- MeCHO adsorbed on dried amorphous SiO2, with strained, exposed Si and 1.4 free OH per nm², coverage 0.69 per nm², intact: r2SCAN+rVV10 (remark: this method missed its lab check; one small patch, and a learned potential made the glass; the surface is metastable, as it has a lower form; at best metastable, as a reacted form is lower in r2SCAN+rVV10) adsorption energy (negative if bound) -1.25 eV